Computed values

Within G₀W₀@HSE06 with spin-orbit coupling, In3Sn2As3 in R3m (start: HSE06) is found to have a class margin from G₀W₀ quasiparticle energies of 0.25 eV.
HfAsTe in Immm, No. 71 (start: HSE06) was studied in G₀W₀@HSE06 with spin-orbit coupling, where its class margin from G₀W₀ quasiparticle energies equals 1.75 eV, its E_inv (G0W0, negative for inverted bands) equals -1.75 eV and its lasting inversion energy from one-shot GW equals -1.75 eV.
Within G₀W₀@HSE06 with spin-orbit coupling, BiSb in C2/m, No. 12 (start: HSE06) is found to have a class margin from G₀W₀ quasiparticle energies of 0.54 eV, an E_inv (G0W0, negative for inverted bands) of -0.54 eV and a lasting inversion energy from one-shot GW of -0.54 eV.
Within G₀W₀@HSE06 with spin-orbit coupling, NaYAu2As2 in Pnnm (start: HSE06) is found to have a class margin from G₀W₀ quasiparticle energies of 0.48 eV, an E_inv (G0W0, negative for inverted bands) of -0.48 eV and a lasting inversion energy from one-shot GW of -0.48 eV.
Within G₀W₀@HSE06 with spin-orbit coupling, hexagonal Ge2Sb2Te5 in P-3m1, No. 164 (start: HSE06) is found to have a class margin from G₀W₀ quasiparticle energies of 0.65 eV and an E_inv (G0W0, negative for inverted bands) of -0.65 eV.
Within G₀W₀@HSE06 with spin-orbit coupling, TlSbTe2 in R-3m, No. 166 (start: HSE06) is found to have a class margin from G₀W₀ quasiparticle energies of 0.27 eV.
Within G₀W₀@HSE06 with spin-orbit coupling, Sb4Si2Te3 in P-3m1 (start: HSE06) is found to have a class margin from G₀W₀ quasiparticle energies of 0.20 eV and an E_inv (G0W0, negative for inverted bands) of 0.20 eV.
Within G₀W₀@HSE06 with spin-orbit coupling, CdGaBiSe in P6_3mc, No. 186 (start: HSE06) is found to have a class margin from G₀W₀ quasiparticle energies of 0.60 eV, an E_inv (G0W0, negative for inverted bands) of -0.60 eV and a lasting inversion energy from one-shot GW of -0.60 eV.
Within G₀W₀@HSE06 with spin-orbit coupling, BiAs in R-3m, No. 166 (start: HSE06) is found to have a class margin from G₀W₀ quasiparticle energies of 0.59 eV, an E_inv (G0W0, negative for inverted bands) of -1.87 eV and a lasting inversion energy from one-shot GW of -0.59 eV.
BaCdInBi2 in R-3m, No. 166 (start: HSE06) was studied in G₀W₀@HSE06 with spin-orbit coupling, where its class margin from G₀W₀ quasiparticle energies equals 0.41 eV, its E_inv (G0W0, negative for inverted bands) equals -0.63 eV and its lasting inversion energy from one-shot GW equals -0.41 eV.
Within G₀W₀@HSE06 with spin-orbit coupling, CdGa6GeAs8 in F-43m, No. 216 (start: HSE06) is found to have a class margin from G₀W₀ quasiparticle energies of 0.30 eV, an E_inv (G0W0, negative for inverted bands) of -0.30 eV and a lasting inversion energy from one-shot GW of -0.30 eV.
Within G₀W₀@HSE06 with spin-orbit coupling, HgIn2Te4 in R-3m, No. 166 (start: HSE06) is found to have a class margin from G₀W₀ quasiparticle energies of 0.20 eV, an E_inv (G0W0, negative for inverted bands) of -0.20 eV and a lasting inversion energy from one-shot GW of -0.20 eV.
SrCdGe in Pnma, No. 62 (start: HSE06) was studied in G₀W₀@HSE06 with spin-orbit coupling, where its class margin from G₀W₀ quasiparticle energies equals 0.26 eV, its E_inv (G0W0, negative for inverted bands) equals 0.26 eV and its lasting inversion energy from one-shot GW equals 0.26 eV.
Mg3SnO in Pm-3m, No. 221 (start: HSE06) was studied in G₀W₀@HSE06 with spin-orbit coupling, where its class margin from G₀W₀ quasiparticle energies equals 0.52 eV, its E_inv (G0W0, negative for inverted bands) equals -0.52 eV and its lasting inversion energy from one-shot GW equals -0.52 eV.
BaIn2BiSb in R-3m, No. 166 (start: HSE06) was studied in G₀W₀@HSE06 with spin-orbit coupling, where its class margin from G₀W₀ quasiparticle energies equals 0.85 eV, its E_inv (G0W0, negative for inverted bands) equals -0.93 eV and its lasting inversion energy from one-shot GW equals -0.85 eV.
Within G₀W₀@HSE06 with spin-orbit coupling, TlSn2Sb in Pmmn, No. 59 (start: HSE06) is found to have a class margin from G₀W₀ quasiparticle energies of 0.41 eV, an E_inv (G0W0, negative for inverted bands) of -1.32 eV and a lasting inversion energy from one-shot GW of -0.41 eV.
Within G₀W₀@HSE06 with spin-orbit coupling, SrCaAu2As2 in Pnnm, No. 58 (start: HSE06) is found to have a class margin from G₀W₀ quasiparticle energies of 0.84 eV, an E_inv (G0W0, negative for inverted bands) of -0.84 eV and a lasting inversion energy from one-shot GW of -0.84 eV.
Within G₀W₀@HSE06 with spin-orbit coupling, CdSnSb2 in I-42d, No. 122 (start: HSE06) is found to have a class margin from G₀W₀ quasiparticle energies of 0.04 eV and an E_inv (G0W0, negative for inverted bands) of -0.04 eV.
Within G₀W₀@HSE06 with spin-orbit coupling, Hg2PoS in I-42d (start: HSE06) is found to have a class margin from G₀W₀ quasiparticle energies of 0.28 eV, an E_inv (G0W0, negative for inverted bands) of -1.31 eV and a lasting inversion energy from one-shot GW of 0.00 eV.
Within G₀W₀@HSE06 with spin-orbit coupling, InGe2As in I-42d, No. 122 (start: HSE06) is found to have a class margin from G₀W₀ quasiparticle energies of 0.15 eV, an E_inv (G0W0, negative for inverted bands) of -0.32 eV and a lasting inversion energy from one-shot GW of -0.15 eV.
Within G₀W₀@HSE06 with spin-orbit coupling, ordered Mg0.5Zn0.5Sb in P4/nmm, No. 129 (start: HSE06) is found to have a class margin from G₀W₀ quasiparticle energies of 0.33 eV, an E_inv (G0W0, negative for inverted bands) of 0.33 eV and a lasting inversion energy from one-shot GW of 0.33 eV.
SrAs3 in C2/m, No. 12 (start: HSE06) was studied in G₀W₀@HSE06 with spin-orbit coupling, where its class margin from G₀W₀ quasiparticle energies equals 0.10 eV, its E_inv (G0W0, negative for inverted bands) equals -0.10 eV and its lasting inversion energy from one-shot GW equals -0.10 eV.
SnSbTe in P-3m1, No. 164 (start: HSE06) was studied in G₀W₀@HSE06 with spin-orbit coupling, where its class margin from G₀W₀ quasiparticle energies equals 0.43 eV, its E_inv (G0W0, negative for inverted bands) equals -0.81 eV and its lasting inversion energy from one-shot GW equals -0.43 eV.
Within G₀W₀@HSE06 with spin-orbit coupling, Be4Ge5Sb6Te in F-43m, No. 216 (start: HSE06) is found to have a class margin from G₀W₀ quasiparticle energies of 0.39 eV and an E_inv (G0W0, negative for inverted bands) of 0.39 eV.